Crystal, Space group, Case, Functional, Result
hexagonal V3GeC2, P63/mmc, "double counting: fixed, bands: r2scan, kelvin: 600", "r2SCAN+DMFT at 600 K with a fixed double counting, paramagnetic", paramagnetic DMFT band gap 0.0 eV; DMFT mass enhancement 1/Z 1.23
tetragonal CuBe2GaSe4, I-4, -, r²SCAN, mean atomic volume 19 A^3/atom
tetragonal Mg2Pt, I4/mcm, -, r²SCAN, bulk modulus 76 GPa
cubic TiW7, Im-3m, -, r²SCAN, mean atomic volume 16 A^3/atom